DFT results

* BeAl2SiN4 [I-42m], Pb substituting for Al, 1 in 16: DFT-PBEsol net magnetic moment of the simulation cell (spin only) 1 Bohr magnetons, largest single-site spin moment (m_max) 0.148 Bohr magnetons
* CuNbO3 [P-1], Zn_{Cu} defect, 1 out of 6: r2SCAN+rVV10 net magnetic moment of the simulation cell (spin only) 1 Bohr magnetons, largest single-site spin moment (m_max) 0.229 Bohr magnetons
* Na3InSb2 [P21/c], Sn_{Sb} defect (site 3 of 4), 1 out of 16: r2SCANh net magnetic moment of the simulation cell (spin only) 1 Bohr magnetons, largest single-site spin moment (m_max) 0.283 Bohr magnetons
* chalcopyrite silver aluminium sulfide, W_{Al} defect, 1 out of 10: r2SCAN+D3(BJ)-ATM net magnetic moment of the simulation cell (spin only) 1 Bohr magnetons, largest single-site spin moment (m_max) 0.547 Bohr magnetons